Task: estimate the r²SCAN+rVV10 with HSE06 band edges result for Bi on N's site in SrCa2BiN in P4/mmm.
Answer: (+/0) charge transition level above the VBM 0.17 eV and (+/0) charge transition level below the CBM 0.66 eV

Task: estimate the r²SCAN+rVV10 with HSE06 band edges result for a P monovacancy (VP) in Ca2P2Sr in P-3m1 (under the most favorable growth conditions for the defect) (remark: further charges may be stable).
Answer: E_form at the VBM (q = +3) -1.89 eV, E_form at the VBM (q = +2) -2.01 eV and E_form at the VBM (q = +1) -1.06 eV